DFT results

Calculations on Ga on Al's site next to interstitial O in α-Al2O3 in R-3c (charge +1, spin 1/2, about C1 symmetry) with DD-PBE0 on HSE06 geometries yield a sum of Al atomic spin populations of 0.00 electrons, a sum of Ga atomic spin populations of 0.00 electrons and a sum of O atomic spin populations of 1.01 electrons.

With r2SCAN on HSE06 geometries, we obtain for the vacancy–Y complex (v_Al–Y_Al) in AlN (charge -2, spin 1/2, about Cs symmetry) a sum of Al atomic spin populations of 0.00 electrons, a sum of N atomic spin populations of 1.00 electrons and a sum of Y atomic spin populations of 0.00 electrons.